Computed values

- Hf$_5$N$_4$ [C2/m], no spin: r2SCAN average volume per atom 12.8 Å³ per atom
- LiCaAs [Pnma]: r2SCAN+rVV10 elongation of the equilibrium crystal shape 1.01, flatness of the Wulff polyhedron 1.02, Wulff area fraction of the main facet family 23 %, area-averaged γ of the equilibrium crystal shape (ECS) 0.973 J m-2, formation energy at a particle size of 5 nm -1.085 eV/atom, sphericity of the Wulff shape 0.96
- Al$_2$CTe [I$\bar{4}$2d]: the study of doping limits (r2SCAN, against HSE06's band edges) n-type pinning energy below the CBM -1.60 eV, p-type Fermi-level pinning energy above the valence-band maximum 0.59 eV, higher of the two doping limits, each measured into the gap from its band edge 0.59 eV
- Ca$_2$TaMoO$_6$ [P2$_1$/c]: r2SCAN+U+rVV10 area-averaged γ of the equilibrium crystal shape (ECS) 1.74 J m-2, Wulff area fraction of the main facet family 23 %, flatness of the Wulff polyhedron 1.025, elongation of the equilibrium crystal shape 1, sphericity of the Wulff shape 0.94, formation energy at a particle size of 5 nm -2.936 eV/atom